DFT results

| formula | space group | system | functional | remark | result | experiment |
|---|---|---|---|---|---|---|
| PdPb₂ | #140 | - | OFR2 | - | DOS within ~0.4 eV of EF 0.460 states/eV per atom | - |
| TlCO2H | Pnna | (001) surface, 11.7 Å film | HSE06 | - | theoretical lowest direct bandgap 4.288 eV | - |
| AgCu₂PS₄ | #31 | Pb_Ag defect, substituted fraction x = 1/4 | LDA | doubtful: it includes the strain energy of another functional's geometry | substitution energy E_sub 1.03 eV | - |
| Y₆Al₂C (111) | #225 | thickness t = 22.1 Å | N12 | - | work function φ 3.33 eV | - |
| MnRhP | #62 | - | HSE06 | doubtful: it includes the strain energy of another functional's geometry | formation energy per atom -0.78 eV per atom | - |
| Zr2VN2 | C2/m | (001) surface, 11.0 Å film | MS-PBEl | - | work function φ 3.52 eV | - |
| ordered In₀.₂₅Ga₀.₃₇₅Al₀.₃₇₅As | #160 | - | MACE-MPA-0 (machine-learned potential) | - | C44 23.56 GPa; Hill-averaged Poisson ratio 0.310; Vickers hardness (empirical model) 4.208 GPa | - |
| ordered PbS₀.₅Te₀.₁₂₅Se₀.₃₇₅ | - | nanosheet | LDA | doubtful | CBM depth below vacuum 3.37 eV | - |
| Al5P2Sb3 | R3m | - | r2SCAN | - | directional harmonic mean hole mass ⟨1/mh*⟩⁻¹ 0.257 m_e | - |
| Bi4Ta2O11 | P-1 | Hf substituting for Ta (site 1 of 2), 1 in 4 | HSE06 | - | lattice parameter a 6.631 Å; b-axis length 7.666 Å; c lattice constant 9.945 Å; average of the 6 shortest interatomic distances from the doping site 2.083 Å; per-atom volume change ΔV/V0 -0.486 % | - |
| Fe₂Nb₂O₇ (010) | #12 | thickness t = 8.1 Å | r2SCAN+rVV10 | - | E_vac − E_VBM 4.86 eV | - |
| NiAs-type niobium monosulfide | - | - | r2SCAN | - | lattice parameter a 3.298 Å; c lattice constant 6.629 Å | a = 3.32, c = 6.46 Å (NiAs type, with excess S, X-ray powder diffraction) |